Computed values

HSE06 on r2SCAN geometries gives an O atom (bonded to 1 In, 1 Ga and 2 Zn at 1.85 to 2.41 Å) in amorphous InGaZnO$_4$ quenched at 270 K/ps (sample 8, generated by quenching, no defect introduced) (remark: such values missed their lab check; a learned potential made the glass) a quadrupole coupling C_Q of ¹⁷O of -2.59 MHz.